Calculated properties

KMn4Fe2O11(OH) (C2/m)
functional: r2SCAN+U
modulus of rigidity: 67 GPa
modulus of elasticity: 169 GPa

Pb2ReO4 (Pbam)
functional: r2SCAN meta-GGA
modulus of rigidity: 27 GPa
modulus of elasticity: 71 GPa

K2MoBr6 (P4/mnc)
functional: r2SCAN+U+rVV10
modulus of rigidity: 9 GPa
modulus of elasticity: 23 GPa

NiAs-type magnesium telluride
functional: r2SCAN meta-GGA
modulus of rigidity: 24 GPa
modulus of elasticity: 62 GPa

tetragonal pentavanadium trisilicide
functional: r2SCAN meta-GGA
modulus of rigidity: 130.2 GPa
modulus of elasticity: 323 GPa
experiment: shear modulus 101 GPa, Young's modulus 257 GPa (D8m)

RbTlBr4 (I41/a)
functional: r2SCAN+rVV10
modulus of rigidity: 5 GPa
modulus of elasticity: 12 GPa

MnAl2Ge2 (P-3m1)
functional: r2SCAN meta-GGA
modulus of rigidity: 33 GPa
modulus of elasticity: 86 GPa

Cu4MnTiO6 (Cm)
functional: r2SCAN+U
modulus of rigidity: 36 GPa
modulus of elasticity: 98 GPa

TmFeO3 (Pnma)
functional: r2SCAN+U
modulus of rigidity: 94 GPa
modulus of elasticity: 243 GPa

magnesium scandium sulfide (MgSc2S4) (Pbam)
functional: r2SCAN meta-GGA
modulus of rigidity: 33 GPa
modulus of elasticity: 86 GPa

SmScFe2Si2 (P4/nmm), spin polarisation off
functional: r2SCAN meta-GGA
modulus of rigidity: 57.5 GPa
modulus of elasticity: 141 GPa

BiCuO3 (R3c)
functional: r2SCAN+U
modulus of rigidity: 61 GPa
modulus of elasticity: 157 GPa

LaMnCoSi2 (P4/nmm)
functional: r2SCAN meta-GGA
modulus of rigidity: 69 GPa
modulus of elasticity: 169 GPa

BaCuZnGe2 (I-4m2)
functional: r2SCAN+rVV10
modulus of rigidity: 43 GPa
modulus of elasticity: 107 GPa

Cu2ZnMn(AsO4)2 (P1)
functional: r2SCAN+U
modulus of rigidity: 12 GPa
modulus of elasticity: 34 GPa

Na7NbO6 (P213)
functional: r2SCAN meta-GGA
modulus of rigidity: 22 GPa
modulus of elasticity: 58 GPa